Simulation summary

We ran hybrid DFT (HSE06) on an arsenic–vacancy defect pair (As_{C}–Vac_{C}) in cubic diamond (C) (charge 0, spin 1/2, about C2h symmetry, nucleus: C with 3 C at 1.51 to 1.55 Å and 1 As at 1.99 Å, 2.74 Å from the atom with the most spin, mean of 2 alike) and found that its ¹³C isotropic hyperfine parameter a_iso is -17.1 MHz, its dipolar part of the ¹³C hyperfine interaction, (A∥ − A_iso)/2 is -2.17 MHz, its spin density integrated over the atom's Voronoi cell is -0.019 electrons, its s contribution to the site's PAW-sphere spin magnetisation is -0.003 electrons and its p-projected spin magnetization within the atom's PAW sphere is -0.011 electrons.

When an oxygen–oxygen defect pair (O_{C}–O_{C}) in 4H-SiC (4H polytype, charge -1, spin 1/2, on the hexagonal site of C and the hexagonal site of C, about C1 symmetry, nucleus: C with 4 Si at 1.86 to 1.94 Å, 4.68 Å from the atom with the most spin) is calculated with PBEsol on HSE06 geometries, the ¹³C isotropic hyperfine parameter a_iso is 29.9 MHz, the dipolar part of the ¹³C hyperfine interaction, (A∥ − A_iso)/2 is 2.15 MHz and the spin density integrated over the atom's Voronoi cell is 0.025 electrons.

We ran DD-PBE0 on HSE06 geometries on C on O's site next to P on Si's site in alpha-quartz SiO2 (P3221) (charge +1, spin 1, about C1 symmetry, nucleus: C with 1 P at 1.71 Å and 1 Si at 1.82 Å, part of the defect and with the most spin) and found that its ¹³C isotropic hyperfine parameter a_iso is 128 MHz, its dipolar part of the ¹³C hyperfine interaction, (A∥ − A_iso)/2 is -37.9 MHz and its spin density integrated over the atom's Voronoi cell is 1.706 electrons.